Simulation summary

Compound  Case  Method  Remark  Mo-O bond length (min) [Å]  Longest Mo–O bond length [Å]  Mo-Cl bond length (min) [Å]  Longest Mo–Cl bond length [Å]  Shortest Mo–O bond length to the surface [Å]  Longest Mo–O(surf) bond length [Å]
bare β-Ga2O3(010)  Mo atom (bonded to 2 O and 2 Cl, and to 2 O of the surface) of intact adsorbed MoO2Cl2, coverage 0.73 per nm²  r²SCAN+rVV10  the surface is metastable, as it has a lower form; at best metastable, as a reacted form is lower  1.67  1.76  2.56  2.61  1.88  2.17